According to r2SCAN molecular dynamics, the recoil ejection of MoO from the surface of monolayer of MoS2, then modified (S replaced by 2 O: 8.6 per nm²) (kick away from the surface along its normal, on MoO as a whole incl. bridging ligands, 3 Mo-S, 3 Mo-O and 1 O-Mo anchoring bonds, Mo 3.35 Å below the topmost atom, 1.40 nm² cell, 0 K) (remark: not checked against measurements) has a residual outward E$_{trans}$ of escaped MoO$_{2}$ (est., E$_{recoil}$ = 11.96 eV) of 0.23 eV, a residual outward E$_{trans}$ of escaped MoO$_{2}$ (est., E$_{recoil}$ = 12.62 eV) of 0.87 eV and a residual outward E$_{trans}$ of escaped MoO$_{2}$ (est., E$_{recoil}$ = 18.58 eV) of 6.31 eV.